Task: estimate the PBEsol on HSE06 geometries result for a Pt substitutional on Ge in rutile GeO₂ (charge +1, spin 1/2, about D2h symmetry, nucleus: Ge with 6 O at 1.85 to 1.92 Å, 3.48 Å from the atom with the most spin, mean of 4 alike).
Answer: ⁷³Ge NQCC (eQV_zz/h) 14.1 MHz and spin density integrated over the atom's Voronoi cell -0.001 electrons